Calculated properties

[DFT-PBEsol] UCd2O5 (space group C2/c), +3% biaxial strain in the (001) plane, other dimensions held: hole conductivity effective mass (directional harmonic mean) = 2.231 m_0, elastic strain energy = 20.80 meV/atom, direction-averaged in-plane stress σip (positive for tension) = 7.224 GPa
[LDA+SOC] Li2SnBr6 (space group P-31m): hole conductivity effective mass (directional harmonic mean) = 0.885 m_0